{"formula": "rhombohedral Ga3 N1 O3", "sg": "R3̄m, No. 166", "case": "(112̄0) surface", "xc": "r2SCAN", "surface energy [J/m²]": 1.8}
{"formula": "orthorhombic Al1 Cd1 Cu1 Te3", "sg": "C222₁, No. 20", "xc": "HSE06", "calculated least direct gap [eV]": 1.91, "calculated band gap with spin-orbit coupling [eV]": 1.67}
{"formula": "Cs2GeI4", "sg": "I4/mmm", "xc": "r²SCAN+rVV10", "volume [Å³ per atom]": 46}
{"formula": "monoclinic Ca4 Rh1 Zn1", "sg": "C2/c, No. 15", "xc": "r2SCAN", "bulk modulus [GPa]": 29}
{"formula": "hexagonal Ca1 Hf3 N4", "sg": "P6₃/mmc, No. 194", "xc": "PBEsol", "energy of formation [eV per atom]": -1.8}
{"formula": "cubic ordered Mg₀.₂₅Hg₀.₇₅S", "sg": "P4̄3m, No. 215", "xc": "r2SCAN", "energy of formation [eV per atom]": -0.6}
{"formula": "rhombohedral In3 O6 V1", "sg": "R3̄, No. 148", "xc": "r²SCAN+U (on a learned potential's structures, which DFT didn't relax again where its forces were small, with any size correction from that potential's own relaxations)", "remark": "here with no correction for the supercell's size", "migration barrier for interstitial H in all three directions [eV]": 1.008}
{"formula": "cubic Ag3 Hf1 Na1 S4", "sg": "P4̄3m, No. 215", "case": "(100) surface", "xc": "r2SCAN", "ionization potential [eV]": 4.4}
{"formula": "hexagonal Na1 P1 Sr1", "sg": "P6̄2m, No. 189", "xc": "r2SCAN", "volume [Å³ per atom]": 25}
{"formula": "trigonal Si3 Ti4 V1", "sg": "P3̄1m, No. 162", "case": "(101̄0) surface", "xc": "r2SCAN", "surface energy [J/m²]": 2.4}
{"formula": "TbAl3(BO3)4", "sg": "R32", "xc": "r2SCAN", "energy of formation [eV per atom]": -3.1}
{"formula": "triclinic CuWO4", "sg": "P-1", "xc": "r²SCAN+U+rVV10", "shear modulus [GPa]": 61, "Young's modulus [GPa]": 161}